- Ti<sub>4</sub>Sc<sub>3</sub>HfP<sub>4</sub> (I4mm, No. 107): MACE-MPA-0 (machine-learned potential) bulk modulus B 140 GPa
- MoTaSi<sub>2</sub>P<sub>2</sub> (P4mm, No. 99): PET-OMAD-S (machine-learned potential) bulk modulus B 185 GPa
- Zn<sub>5</sub>MgTe<sub>6</sub> (P3m1, No. 156): DFT-PBEsol bulk modulus B 47 GPa
- Ti6ZnSn2 (P-62m): PET-MAD-S 1.6 (machine-learned potential) (remark: doubtful: it relaxed to a cell whose proportions differ from the given one's by over 8%) bulk modulus B 105 GPa
- ordered CsMg<sub>0.5</sub>Cd<sub>0.5</sub>As (P-4m2, No. 115): PET-OMAD-S (machine-learned potential) bulk modulus B 23 GPa
- NbZrCSi (P-3m1, No. 164): PET-MAD-S 1.6 (machine-learned potential) bulk modulus B 170 GPa
- KYRuH6 (F-43m): DFT-PBEsol bulk modulus B 63 GPa
- Ti<sub>4</sub>BN<sub>3</sub> (Pm-3m, No. 221): DFT-PBEsol bulk modulus B 271 GPa
- Rh<sub>3</sub>CoAs<sub>4</sub> (Pm, No. 6): PET-OMat-S (machine-learned potential) bulk modulus B 153 GPa
- ordered YBr<sub>2</sub>I<sub>0.5</sub>Cl<sub>0.5</sub> (Cm, No. 8): rVV10 bulk modulus B 14 GPa
- ordered Hg<sub>0.2</sub>Cd<sub>0.8</sub>Se (R3m, No. 160): DFT-PBEsol bulk modulus B 52 GPa
- SnMg<sub>4</sub>S<sub>5</sub> (Immm, No. 71): PET-OMAD-S (machine-learned potential) bulk modulus B 70 GPa
- Al<sub>5</sub>Nb<sub>3</sub>As (C2, No. 5): DFT-HSE06 bulk modulus B 143 GPa
- AlYO<sub>2</sub>S (P4mm, No. 99): BLYP bulk modulus B 110 GPa
- ordered Cd<sub>0.75</sub>Zn<sub>0.25</sub>S<sub>0.25</sub>Te<sub>0.75</sub> (Amm2, No. 38): Stillinger-Weber (force field) bulk modulus B 50 GPa
- ordered Mg<sub>0.5</sub>Zn<sub>0.5</sub>S<sub>0.25</sub>Te<sub>0.5</sub>Se<sub>0.25</sub> (Pm, No. 6): DFT-PBEsol bulk modulus B 50 GPa
- BeCdSe<sub>2</sub> (Cm, No. 8): PET-OMAD-S (machine-learned potential) bulk modulus B 61 GPa
- AuPSeS (P1): PET-OMAD-S+D3(BJ) (machine-learned potential) bulk modulus B 37 GPa
- Mo<sub>3</sub>Nb<sub>5</sub>C<sub>4</sub> (Cm, No. 8): DFT-PBEsol bulk modulus B 249 GPa
- AlPtLa<sub>2</sub> (Amm2, No. 38): PET-MAD-S 1.6 (machine-learned potential) bulk modulus B 59 GPa
- calcium pyrophosphate (C2/m, No. 12): BEEF-vdW bulk modulus B 86 GPa
- ordered PbS<sub>0.4</sub>Te<sub>0.6</sub> (C2/m, No. 12): PET-OMat-S (machine-learned potential) bulk modulus B 40 GPa
- Bi<sub>3</sub>In<sub>8</sub>P<sub>5</sub> (I-4m2, No. 119): PET-OMat-S (machine-learned potential) bulk modulus B 43 GPa
- Hf3ZrO (Pm-3m): vdW-DF3-opt1 bulk modulus B 148 GPa
- NbWTiC<sub>3</sub> (P3m1, No. 156): DFT-PBEsol bulk modulus B 324 GPa
- ordered AgGa<sub>0.5</sub>In<sub>0.5</sub>S<sub>2</sub> (I-4, No. 82): DFT-r2SCAN bulk modulus B 64 GPa
- PdSrSi (P6<sub>3</sub>/mmc, No. 194): PET-MAD-S 1.6 (machine-learned potential) bulk modulus B 77 GPa
- VTaSi<sub>2</sub> (P2/m, No. 10): PET-OMAD-S (machine-learned potential) bulk modulus B 172 GPa
- YHf2Al6 (P6/mmm): DFT-HSE06 bulk modulus B 104 GPa
- ZnSbTe (Pmn2<sub>1</sub>, No. 31): DFT-PBEsol bulk modulus B 52 GPa
- Lu<sub>5</sub>Y<sub>3</sub>O<sub>4</sub> (C2, No. 5): SevenNet-0 (machine-learned potential) bulk modulus B 115 GPa
- LaAg2Ga2 (I4/mmm): DFT-HSE06 bulk modulus B 77 GPa